trigonal Rb2LiIrBr6 in P-3m1, No. 164, (11-20) biaxial strain, ε = -1.2% / rev-vdW-DF2 / theoretical smallest direct gap: 1.464 eV